Computed values

* the aqueous cleavage of the Si-Si bond of Si(SiH3)2(OH)-SiH3 (a cluster model of silicon) by NH3, 3 further explicit waters, etchant at 1 mol/L, a second alternative to the lowest path found, associative path: r2SCAN-D4/SMD//B3LYP-D4 (remark: this method missed its lab check; rough, as a constrained structure stands in for a saddle) largest free energy barrier at 25 °C measured from the reactants or any preceding minimum 112.8 kJ/mol
* wurtzite AlN (P63mc), Hf on Al's site next to a vacancy of N, net spin 2 μB at charge 0 and 1 μB at charge -1: DD-r2SCAN (remark: such values missed their lab check) Franck–Condon shift d_FC in charge state 0, from the geometry of charge state -1 0.72 eV, Huang–Rhys factor S for relaxation in charge state 0 from the geometry of charge state -1 12, 1D effective phonon energy ħΩ, charge 0, 0/-1 CCD 52 meV, Franck–Condon shift d_FC in charge state -1, from the geometry of charge state 0 0.71 eV, Huang–Rhys factor S for relaxation in charge state -1 from the geometry of charge state 0 11, 1D effective phonon energy ħΩ, charge -1, 0/-1 CCD 53 meV
* Rh (Fm-3m, cubic), [1-12]-oriented step edge on the (110) face, no reconstruction, monolayer-high, from the (13 11 -1) vicinal surface with 13.1 Å wide terraces: RPBE on rescaled PBEsol geometries (remark: rough, as it depends on the slab's thickness; such dipoles came out smaller than the few measured ones) electric dipole moment of one repeat length of step (positive for work function change ΔΦ < 0) -0.014 D
* gaseous SiEt3Cl, name: chlorotriethylsilane: binary-encounter-Bethe (BEB) theory on G0W0 levels//ωB97X-D3(BJ) (remark: this method missed its lab check) σ_max (total electron-impact ionization) 25.0 Å²
* transition state for F penetration into the Si-terminated IrSi(011) surface, axes b < a < c, the most weakly bound atom of an adsorbed layer of 5.1 F atoms/nm² (4 per cell), with the others left on the surface, between its most stable site up to 2.15 Å deep and that 2.15 to 4.3 Å deep: rev-vdW-DF2 (remark: a whole plane shifted sideways, so it may depend on the slab's size) maximum displacement of a substrate atom due to all F atoms in the supercell 0.83 Å, lattice distortion energy of the host per cell, induced by all F atoms together 3.18 eV
* reaction NH3* + F* → NH2* + HF* on Al/Cu-terminated θ-CuAl2(101): harmonic transition-state theory on r2SCAN+rVV10//rev-vdW-DF2 (remark: the same calculation in rev-vdW-DF2 missed its lab check on barriers; a lower minimum lies just before the saddle) log10 of the forward rate constant in s⁻¹ at 200 °C, per site at unit coverages -2.5, log10 of the forward rate constant in s⁻¹ at 300 °C, per site at unit coverages 0.2, log10 of the forward rate constant in s⁻¹ at 400 °C, per site at unit coverages 2.0
* monoclinic ZrO2 (P21/c, monoclinic), Y(Zr) center, charge +1, spin 1, about C1 symmetry, nucleus: Zr with 7 O at 2.09 to 2.17 Å, 2.17 Å from the atom with the most spin: DD-PBE0 on HSE06 geometries (remark: a lower, rearranged state exists) net unpaired spin inside the atomic Voronoi polyhedron -0.033 electrons
* Cu (Fm-3m, cubic), Mn_Cu-O_i pair, supercell of 108 sites, pair distance 4.07 Å, 1 shared host neighbour, O with 6 neighbouring Cu: r²SCAN nearest O–Cu separation 1.95 Å
* the gas-phase dissociative electron attachment e⁻ + Pt(CO)3(CNMe) → Pt(CO)3 + CNMe⁻ (as loosely held pieces), CNMe: methyl isocyanide: r2SCAN-D4//ωB97X-D3(BJ) (remark: not checked against measurements) thermochemical reaction threshold ΔE(0 K) 1.11 eV
* 4H-SiC (P63mc, hexagonal), (B(C) + V(C)) complex, both on k sites of C, spin moment 1 μB in charge state 0 and 0 μB in charge state -1: HISS (remark: such barriers missed their lab check, and real ones can be far lower) height of the crossing point above the initial-state minimum in the configuration coordinate diagram, electron capture at q = 0 0.14 eV, Marcus barrier for electron capture in charge state 0 0.10 eV, Marcus-theory energy barrier to hole capture, initial charge -1 0.78 eV
* Si, (Au(Si) + Se(Si)) complex, charge +2, spin 1/2, about Cs symmetry, nucleus: Si with 4 Si at 2.35 to 2.37 Å, 7.82 Å from the atom with the most spin, mean of 2 alike: DD-PBE0 on HSE06 geometries (remark: the isotropic part lacks core polarization) isotropic hyperfine interaction with the ²⁹Si nucleus -8.72 MHz, anisotropic HF interaction constant b for ²⁹Si (defined by A∥ = a + 2b) -2.63 MHz
* amorphous-phase Si2N2O, reaction Si-O + CH3OH → Si-OCH3 + H-O of one molecule with one Si-O bond, saddle-point configuration for one bond chosen for a low-lying TS, originally 1.63 Å long, with target Si attached to 3 O and 1 N and departing O to 2 Si at 122° relative to the bond: r2SCAN+rVV10 (remark: a learned potential made the glass; the attacked bond doesn't fully break) wavenumber of the imaginary mode with the remaining glass immobilised 1082 cm-1, leaving-group distance d(Si–O_lg) at the attacked Si 1.85 Å, distance from the molecule-derived O to the attacked Si site 1.71 Å, distance between the attacking molecule's oxygen and the transferring hydrogen 1.20 Å, distance between the leaving O and the transferred H 1.23 Å